O1-nickel dioxide, zinc-for-nickel substitution (ZnNi), Zn doping level: 16.7% by RS-DDH -> theoretical energy separation between the highest filled and lowest empty states 0.787 eV, net spin magnetisation per cell 2 μ_B, largest on-site spin moment 0.300 μ_B
Cs7Fe4F15 (cesium iron fluoride) (No. 14), aluminum-for-iron substitution (AlFe) (site 1 of 2), substitution level 1/8 by hybrid DFT (HSE06) -> theoretical energy separation between the highest filled and lowest empty states 0.512 eV, net spin magnetisation per cell 27 μ_B, largest on-site spin moment 3.618 μ_B
In2Ga3Sb5 (F222), Ge substituting for Ga (site 2 of 2), 1 in 9 by PBEsol+D3 -> theoretical energy separation between the highest filled and lowest empty states 0.000 eV
MoSTe (No. 187), selenium-for-sulfur substitution (SeS), substitution level 1/8 by rev-vdW-DF2 -> theoretical energy separation between the highest filled and lowest empty states 0.000 eV
Sn2Ge5Se3Te4 (No. 1), neutral tin monovacancy (VSn) (next to 2 Se and 4 Te), periodic cell with 28 atoms by mBEEF -> theoretical energy separation between the highest filled and lowest empty states 0.000 eV
GaAl5P3Sb3 (No. 25), neutral phosphorus-on-aluminum antisite (PAl) (next to 4 P), periodic cell with 24 atoms by DFT-PBEsol -> theoretical energy separation between the highest filled and lowest empty states 0.000 eV
Zr3GeO8 (No. 121), silver-for-germanium substitution (AgGe), substitution level 1/4 by DD-PBE0 -> theoretical energy separation between the highest filled and lowest empty states 2.589 eV, net spin magnetisation per cell 1 μ_B, largest on-site spin moment 0.580 μ_B
GaS (R-3m), Fe substituting for Ga, 1 in 14 by HISS -> theoretical energy separation between the highest filled and lowest empty states 1.173 eV, net spin magnetisation per cell 5 μ_B, largest on-site spin moment 3.763 μ_B
InAl4As2Sb3 (No. 160), sulfur-for-arsenic substitution (SAs) (site 1 of 2), S doping level: 7.14% by DFT (r2SCAN) -> theoretical energy separation between the highest filled and lowest empty states 0.000 eV
MnSn2O2Cl2, tellurium-for-chlorine substitution (TeCl) in a sheet, substitution level 1/10 by HSE12 (remark: not the ground state) -> theoretical energy separation between the highest filled and lowest empty states 0.784 eV, net spin magnetisation per cell 24 μ_B, largest on-site spin moment 4.581 μ_B
ZnGeO3 (zinc metagermanate) (No. 62), silver-for-zinc substitution (AgZn), substitution level 1/8 by hybrid DFT (HSE06) -> theoretical energy separation between the highest filled and lowest empty states 1.902 eV, net spin magnetisation per cell 1 μ_B, largest on-site spin moment 0.504 μ_B
Ge2VF8 (C2/m) by DD-RSH-CAM -> theoretical energy separation between the highest filled and lowest empty states 4.505 eV, largest on-site spin moment 0.872 μ_B
trigonal selenium, substitutional manganese dopant (MnSe), Mn doping level: 3.7% by r2SCAN+rVV10 (remark: doubtful: the moment doesn't fit the electron count, so bands are partly filled on this k-mesh) -> theoretical energy separation between the highest filled and lowest empty states 0.000 eV
HgZn2Te3 (mercury zinc telluride) (No. 8), bismuth-for-tellurium substitution (BiTe) (site 1 of 6), substitution level 1/18 by AM05 -> theoretical energy separation between the highest filled and lowest empty states 0.000 eV
Lu2Si2O7 (lutetium pyrosilicate) (No. 11), nitrogen-for-oxygen substitution (NO) (site 5 of 5), substitution level 1/28 by HISS -> theoretical energy separation between the highest filled and lowest empty states 3.991 eV, net spin magnetisation per cell 1 μ_B, largest on-site spin moment 0.602 μ_B
RbKAuBi (Ama2), Sn substituting for Bi, 1 in 8 by hybrid DFT (HSE06) -> theoretical energy separation between the highest filled and lowest empty states 0.630 eV, net spin magnetisation per cell 1 μ_B, largest on-site spin moment 0.233 μ_B